Simulation summary

trigonal Pt₂Rh in P-3m1
functional: r²SCAN+rVV10
bulk modulus: 251 GPa

triclinic AlB₆GdNaO₁₈Sr₄Y in P1
functional: r²SCAN
bulk modulus: 90 GPa

pyrochlore In₂O₇Ru₂
functional: r²SCAN+rVV10
bulk modulus: 217 GPa

rhombohedral N₃₈Zr₃₇ in R-3
functional: r²SCAN
bulk modulus: 257 GPa

monoclinic As₄Ca₈Cd₃MgTe₆ in Pm
functional: r²SCAN+rVV10
bulk modulus: 48 GPa

orthorhombic FeNi₂Zn in Pmma
functional: r²SCAN
bulk modulus: 175 GPa

Sr2Ca3C3P2 in Pnma
functional: r²SCAN
bulk modulus: 55 GPa

orthorhombic B₂NbTa in Amm2
functional: r²SCAN
bulk modulus: 287 GPa

monoclinic AsBiO₅Si in Cc
functional: r²SCAN
bulk modulus: 64 GPa

ScZrBi in I4/mmm
functional: r²SCAN+rVV10
bulk modulus: 82 GPa

TaFeRu2 in Fm-3m
functional: r²SCAN
bulk modulus: 254 GPa

HoNi2B2 in C2/c
functional: r²SCAN
bulk modulus: 177 GPa